DFT results

At the HSE06 ΔSCF on r2SCAN+rVV10 geometries level, an O atom (bonded to C, and to 4 Mg of the surface) of intact adsorbed Mo(CO)6 on bare MgO(100) (coverage 0.71 per nm²) (remark: not checked against measurements; a bond of the surface opens) shows a shift in O 1s binding energy from O bonded to C in gaseous hexacarbonylmolybdenum of -3.82 eV.
According to r2SCAN+rVV10, the etch step SF4(g) → F (on 1 Zn) + SF3 (on 1 S and 1 Zn) (SF4 breaking its S-F bond) on bare ZnS(110) (zinc-blende phase) (1.22 nm² slab cell) has a F-S separation at the saddle point (bond broken in the reaction) of 2.33 Å and a ν$_{imag}$ of the transition state (lower bound) of 144 cm-1.
According to RPBE ΔSCF on r2SCAN+rVV10 geometries, a surface Ti atom (bonded to 8 Si, and to C of the adsorbate; 0.1 Å below the adsorbate-free surface's top heavy atom) beside intact adsorbed CH2 on clean C54 TiSi$_{2}$(001) surface (coverage = 0.64/nm2) (remark: its lab check passed, but had no case like this; the thin slab distorts; the surface is metastable, as it has a lower form; its calibration, in a metal, may not carry over) has a Ti 2p3/2 core-level binding energy relative to E$_{F}$ (calibrated against one experimental peak) of 453.71 eV.
According to r2SCAN+rVV10//rev-vdW-DF2, CH$_{3}$CH(CH$_{3}$)OH* → CH$_{3}$CH(CH$_{3}$)O* + H* on Rh(111) precovered with 1.3 hfac nm⁻² (1.57 nm² cell, hfac: hexafluoroacetylacetonate) (remark: the same calculation in rev-vdW-DF2 missed its lab check on clean surfaces' barriers; the barrier may be too high, as the path starts above the reactants' lowest state; the slab's lower magnetic state isn't used) has an activation energy (E$_{a}$) relative to the adsorbed reactant state of 1.22 eV.
According to DFT (r2SCAN), a pair made of a N monovacancy and a Fe dopant on a Ga site in hexagonal GaN (lowest formation energy configuration for each q) (remark: not checked against measurements) has a lowest eigenvalue of the elastic dipole tensor in charge state 0 (positive for lattice expansion) of -6.8 eV, an intermediate eigenvalue of the elastic dipole tensor in charge state 0 (positive for lattice expansion) of -3.1 eV and a largest eigenvalue of the defect force-dipole tensor at charge 0 (positive when the defect expands the lattice) of -2.1 eV.
According to rev-vdW-DF2//r2SCAN+rVV10, the reaction WCl5 → WCl4* + Cl* (dissociative adsorption) on clean tungsten (110) surface (in-plane supercell area 1.13 nm²) (remark: r2SCAN+rVV10 missed its lab check on barriers; a barrierless path may exist; a lower path may exist) has an E$_{a}$ (relative to the adsorbed state) of 0.36 eV, a relative energy of the transition state (zero = separated reactants) of -5.29 eV and an E$_{a}$,rev of 0.55 eV.
At the r2SCAN+rVV10//rev-vdW-DF2 level, SiBr adsorbed on Sc/Si-terminated ScSi(010) (axes c < a < b) (remark: the same calculation in rev-vdW-DF2 missed its lab check; an adsorbate has partly split; some starts fell apart, so it may be short-lived) shows a formation energy taking SiH$_{4}$(g), HBr(g) and H$_{2}$(g) as reference states of -2.22 eV.
At the RPBE//rev-vdW-DF2 level, adsorbed CH$_{3}$CH$_{2}$CH → adsorbed CH$_{3}$CH$_{2}$C + adsorbed H on θ-CuAl$_{2}$(101) with Al/Cu termination shows an activation energy (E$_{a}$) relative to the adsorbed reactant state of 1.22 eV.
According to hybrid DFT (HSE06), the K interstitial in ordered Ga$_{0.5}$Al$_{0.5}$Sb [P$\bar{4}$m2, #115] (ordered alloy, chemical potentials referenced to the elemental phases) (remark: a lower state may be missing; not checked against measurements) has a formation energy ΔE$_{f}$ with the Fermi level at the center of the bandgap of 1.48 eV, an equilibrium charge state for a mid-gap Fermi level of 1 e and a ΔE$_{f}$(q = +1) with the Fermi energy at the VBM of 0.93 eV.
According to DD-r2SCAN, a pair made of a S dopant on a C site and a Mg dopant on a Si site in 4H-SiC (lowest formation energy configuration for each q) (remark: not checked against measurements) has a lowest eigenvalue of the elastic dipole tensor in charge state 0 (positive for lattice expansion) of 15.2 eV, an intermediate eigenvalue of the elastic dipole tensor in charge state 0 (positive for lattice expansion) of 26.5 eV and a largest eigenvalue of the defect force-dipole tensor at charge 0 (positive when the defect expands the lattice) of 26.5 eV.
At the r2SCAN with a full core hole level, an O atom (neighbours Ga at 1.82 Å (which has 4 O), Ga at 1.97 Å (4 O), In at 2.10 Å (5 O); 2.28 Å from the defect) at an O vacancy (charge +2; the missing O was bonded to 1 In and 2 Ga; nearest metals Ga at 2.2 Å, In at 2.3 Å, Ga at 2.7 Å, Ga at 2.9 Å and Ga at 3.3 Å) in amorphous In-Ga-O with In:Ga = 1:5 (broadening = 1 eV, energy calibrated to expt. ZnO peak) (remark: not checked against measurements; a learned potential made the glass) shows an O K-edge XAS peak cross-section (1st of 2 peaks) of 1.17 Mb and an oxygen K-edge photoabsorption cross section at peak 2 of 2 of 0.81 Mb.
According to DFT (r2SCAN), an O atom (neighbours Zn at 1.86 Å (which has 4 O), Zn at 1.92 Å (4 O), In at 1.99 Å (4 O); 2.61 Å from the defect) at interstitial H (charge -1; as H on metal; nearest metals Zn at 1.7 Å, Zn at 1.8 Å, In at 3.0 Å, Ga at 3.0 Å and In at 3.2 Å) in amorphous InGaZnO_x (In/Ga/Zn molar ratio 2/1/2) (remark: not checked against measurements; a learned potential made the glass; usually not the lowest form at this charge; without the cell's charged background, about 0.2 eV higher per unit of positive charge; with the core hole its sign may differ) has an O 1s XPS binding energy shift (initial-state approximation) referenced to the mean of all O sites in the defect-free film of -0.15 eV and an O 1s BE shift (initial state only, same atom, defective minus pristine) of -0.39 eV.
At the r2SCAN + one-dimensional multiphonon theory with HSE06 coupling level, a Bi dopant on a Zn site in wurtzite ZnO [P6$_{3}$mc, #186] (N↑ − N↓ equivalent to 0 μB at q = +3 and 1 μB at q = +2) (remark: one charge would lose its carrier to a band; other routes probably dominate; such values missed their lab check badly, and real capture can be far faster) shows a σ$_{n}$ (direct multiphonon, 300 K, q = +3) of 7.7e-19 cm².
According to DFT (r2SCAN), BaTiO$_{3}$ [P4mm, #99] (tetragonal perovskite, uniaxial tension along [111], other stresses relaxed) (remark: in r2SCAN the structure is unstable, or nearly so, even before it's strained) has a lateral strain normal to both the tensile axis and [1$\bar{1}$0] at 1% elongation of -1.3 %, a lateral strain normal to both the tensile axis and [1$\bar{1}$0] at 1.38% elongation of -1.4 %, a lateral strain normal to both the tensile axis and [1$\bar{1}$0] at 1.75% elongation of -1.4 %, a lateral strain normal to both the tensile axis and [1$\bar{1}$0] at 2.5% elongation of -1.4 %, a lateral strain normal to both the tensile axis and [1$\bar{1}$0] at 5% elongation of -1.7 % and a lateral strain normal to both the tensile axis and [1$\bar{1}$0] at 7.5% elongation of -1.9 %.
At the DFT (r2SCAN) level, an In atom (with a share of the trapped electrons; neighbours O at 2.10, 2.10 and 2.14 Å; nearest metal Zn at 2.59 Å; 3.96 Å from the defect) at interstitial H (charge -1; as a hydroxyl; nearest metals Zn at 2.6 Å, Zn at 2.6 Å, In at 2.6 Å, In at 2.8 Å and In at 2.8 Å) in amorphous InGaZnO_x (In/Ga/Zn molar ratio 2/1/3) (remark: not checked against measurements; a learned potential made the glass; it may ionize in a larger cell; metals trap two of the electrons, and in HSE06 such forms are almost never as stable as charge +1; includes a lasting rearrangement of the glass; without the cell's charged background, about 0.2 eV higher per unit of positive charge; with the core hole its sign may differ) shows an In 1s XPS binding energy shift (initial-state approximation) referenced to the mean of all In sites in the defect-free film of -0.07 eV and an In 1s BE shift (initial state only, same atom, defective minus pristine) of -0.39 eV.
At the TASK on r2SCAN geometries level, Ge (Fd-3m) with Mg on 3.12% of the Ge sites (1.4×10²¹ cm⁻³) (periodic array of neutral dopants, at the undoped r2SCAN lattice, no spin-orbit coupling, conduction band edge taken at L) (remark: not checked against measurements) shows an E$_{VBM}$ − E$_{F}$ of the pure host at equal hole concentration with a homogeneous compensating background charge of 0.791 eV.